orthorhombic VRuO4 (vanadium ruthenium oxide) (Cmmm), -2.4% axial strain in the [001] direction by r2SCAN => DOS at E_F 0.512 states/eV per atom
tetragonal GaSb (gallium antimonide) (I4mm), under an applied pressure of 1.5 GPa by LDA => DOS at E_F 0.509 states/eV per atom, mean carrier speed at the Fermi energy 8.790 10⁵ m/s
GaS (Fm-3m) by r2SCAN => DOS at E_F 0.438 states/eV per atom, mean carrier speed at the Fermi energy 8.361 10⁵ m/s
trigonal HfWS3Se (P3m1) by LDA => DOS at E_F 0.236 states/eV per atom
monoclinic TiNbGeSi3 (C2), -1% axial strain in the [100] direction by PBEsol => DOS at E_F 0.263 states/eV per atom, energy relative to the unstrained structure 1.563 meV atom⁻¹, axial stress under uniaxial loading (tensile positive) -3.364 GPa
CaF2-type nickel disilicide, (111) plane strained biaxially by +3%, remaining dimensions unchanged by PBEsol => DOS at E_F 0.317 states/eV per atom, mean carrier speed at the Fermi energy 6.763 10⁵ m/s, energy relative to the unstrained structure 24.36 meV atom⁻¹, mean biaxial stress (tension positive) 9.456 GPa
InGaSe2Te (R3m), on the lattice of BiGaSe2Te by LDA => DOS at E_F 0.349 states/eV per atom
hexagonal NbReS2Se2 (P-6m2), under an applied pressure of 6 GPa by PBE+D3(BJ) (remark: doubtful) => DOS at E_F 0.588 states/eV per atom
cubic intermetallic CoPdCuIn (F-43m), under an applied pressure of 4 GPa by r2SCAN+rVV10 => DOS at E_F 0.635 states/eV per atom, mean carrier speed at the Fermi energy 5.028 10⁵ m/s, spin polarisation near the Fermi level -55.56 %, maximum spin magnetic moment on a single atom 1.949 Bohr magnetons
trigonal intermetallic PtAu3Bi2Sn2 (P3m1), under an applied pressure of 0.5 GPa by PW91 => DOS at E_F 0.436 states/eV per atom
cubic Te (tellurium) (Pm-3m) by LDA => DOS at E_F 0.567 states/eV per atom, mean carrier speed at the Fermi energy 15.78 10⁵ m/s
monoclinic RuNiGe2 (ruthenium nickel germanide) (P21), (010) in-plane biaxial strain of +1.5% by PBE => DOS at E_F 0.161 states/eV per atom, energy relative to the unstrained structure 4.130 meV atom⁻¹, mean biaxial stress (tension positive) 3.131 GPa
monoclinic CSi2 (C2/m), (100) in-plane biaxial strain of -2.4% by r2SCAN => DOS at E_F 0.194 states/eV per atom
orthorhombic PtNiGe2 (platinum nickel germanide) (Pmn21), +1% axial strain in the [001] direction by PBE => DOS at E_F 0.339 states/eV per atom, energy relative to the unstrained structure 0.471 meV atom⁻¹, axial stress under uniaxial loading (tensile positive) 1.081 GPa
hexagonal intermetallic IrRh3 (P-6m2) by LAK => DOS at E_F 1.237 states/eV per atom
cubic HfFeSe (hafnium iron selenide) (F-43m) by PBEsol => DOS at E_F 0.097 states/eV per atom